Calculated properties

formula  space group  case  theory  result
Sr₂TiWO₆  Fm3̄m  -  r²SCAN  minimum ħω_p over polarizations 4.58 eV; ratio of the two largest principal plasma energies (smaller/larger) 1; solar absorptance αs (flat surface) 39 %; visible light transmittance of a film 200 nm thick 34 %; −Re(ε)/Im(ε) at a wavelength of 555 nm 0.00; optical reflectivity at a wavelength of 555 nm 11 %
HfCu₃  Fm3̄m  -  r²SCAN  enthalpy of formation -0.09 eV/atom
CoTiTa₂O₈  Immm  -  HSE06, on the structure from r2SCAN+U, of the electrons alone, at long wavelengths  RI 2.271; birefringence Δn 0.329
ordered PtHg₀.₂Zn₀.₈  Cmcm  (010) face  r²SCAN  E_surf 1.00 J/m^2